N$_2$O on hydroxyl-covered monoclinic HfO$_2$ ($\bar{1}$11) with μ1-OH, bridging OH and H$_2$O densities of 2.3, 2.3 and 2.3 nm⁻², respectively, associative (non-dissociative) adsorption at 0.76 nm⁻²; ωB97M-V//r²SCAN+rVV10 (remark: not checked against measurements); adsorption energy (negative if bound) -0.57 eV